When interstitial C impurity at the asymmetric Σ75 grain boundary (3 -4 0)/(2 -11 10) of bcc Mo, misorientation angle 52.2° (site ranked 1 of 140 by stability with a machine-learned interatomic potential (1 = most stable), 0.67 solute atoms/nm²) is calculated with RPBE (remark: not checked against measurements), the segregation energy, E_seg = E(segregated) − E(most stable site in bulk Mo) is -2.14 eV.